We ran r²SCAN+rVV10 on Hf adatom on free-standing graphene with a hexavacancy (one six-membered ring missing) whose 6 rim atoms are replaced by O (where it lands) (remark: the spin state depends on the k-mesh) and found that its Hirshfeld atomic spin moment, Hf is 2.58 μB and its total magnetization is 2.13 μB.